Within DFT (PBE), P_As^{0} in monoclinic In4P2AsSb (Pm) (32-atom cell, from the pure elements) (remark: doubtful: it includes the strain energy of another functional's geometry) is found to have a formation energy E_f of -0.1 eV.
A slab cut parallel to the (111) plane of PtNi3 (about 8 Å thick, with Fe for the outermost Pt) was studied in DFT (PBE), where its work function Φ equals 5.0 eV.